Formula & Symmetry & Method & Formation energy [eV per atom] \\
\hline
Ac₃GaNi₂O₉ & P3̄m1, #164 & r2SCAN+U & -2.7 \\
NiPd3 & P4/mmm & r2SCAN meta-GGA & 0.0 \\
C₇H₁₂NO₅P & P1̄, #2 & r2SCAN+rVV10 & -0.6 \\
RbLi3Hg4Br12 & R32 & r2SCAN+rVV10 & -1.0 \\